Crystal  Case  Method  Remark  ⁶⁷Zn quadrupolar coupling constant C<sub>Q</sub> [MHz]  net spin within the atom's Voronoi cell [electrons]
zinc(II) oxide  Na<sub>Zn</sub>-Na<sub>Zn</sub> associate, charge -1, spin 1/2, about Cs symmetry, nucleus: Zn with 4 O at 1.94 to 1.98 Å, 1.98 Å from the atom with the most spin, mean of 2 alike  PBEsol on HSE06 geometries  another electronic state than HSE06's  9.49  0.015